{"compound": "cesium scandium tin oxide (CsScSn2O6)", "space_group": "P2/m, #10", "method": "r2SCAN+rVV10", "formation energy [eV per atom]": -2.35}
{"compound": "Pr-Mg-Au compound PrMgAu2", "space_group": "P63/mmc, #194", "method": "r2SCAN", "density [g/cc]": 10.27, "energy relative to competing phases [meV/atom]": -28, "density of states at the Fermi level [per eV per atom]": 0.70}
{"compound": "K-Cd-Sn compound K2CdSn4", "space_group": "Imm2, #44", "method": "r2SCAN+rVV10", "density [g/cc]": 4.02, "energy relative to competing phases [meV/atom]": 81, "E_coh [eV per atom]": 2.61}
{"compound": "TaSeS", "space_group": "P63mc", "method": "r2SCAN+D4", "density [g/cc]": 7.63, "energy relative to competing phases [meV/atom]": 1, "density of states at the Fermi level [per eV per atom]": 0.50}